First-principles data

r²SCAN+U gives RhFeO$_{4}$ (#14) a magnetic moment on the iron atom of 3.75 μ_B and a magnetic moment on the rhodium atom of -0.62 μ_B.